Simulation summary

As measured, SrN2O6 (Pa-3) has a refractive index of 1.5878 (cubic, at 589 nm). BLYP gives cubic SrN₂O₆ (Pa3̄) (remark: of the electrons alone, at long wavelengths) a refractive index of 1.56 and a birefringence of 0.000.
Experiment gives ZnTe (F-43m) a refractive index of 2.7 (zincblende, 300 K). HSE06+D3 gives ZnTe (remark: of the electrons alone, at long wavelengths) a refractive index of 2.71 and a birefringence of 0.000.
PBE gives 1:2 ordered perovskite Nb₂MgBa₃O₉ (remark: of the electrons alone, at long wavelengths) a refractive index of 2.20 and a birefringence of 0.0406.
Experiment gives Ca4GdO10B3 (Cm) a size of the birefringence of 0.035 (single crystal, at 532 nm). HSE06 gives monoclinic Ca₄GdO₁₀B₃ (Cm) (structure relaxed with r2SCAN+rVV10) (remark: on the structure from r²SCAN+rVV10, of the electrons alone, at long wavelengths) a refractive index of 1.71 and a birefringence of 0.0351.
In experiments on BaLiF3 (Pm-3m), the refractive index is 1.544 (at 632.8 nm). B3LYP gives cubic BaLiF₃ (Pm3̄m) (remark: of the electrons alone, at long wavelengths) a refractive index of 1.55 and a birefringence of 0.000.
r²SCAN predicts that monoclinic NbAlCa₂O₆ (P2₁/c) (crystal structure from r2SCAN with D4 dispersion) (remark: of the electrons alone, at long wavelengths) has a refractive index of 2.06 and a birefringence of 0.0164.
RPBE predicts that CdCl2-type NiCl₂ (remark: it relaxed far from the starting structure; of the electrons alone, at long wavelengths) has a refractive index of 1.94 and a birefringence of 0.609.
HSE06 predicts that orthorhombic ZnBi₂B₂O₇ (Pba2) (remark: of the electrons alone, at long wavelengths) has a refractive index of 2.00 and a birefringence of 0.0680.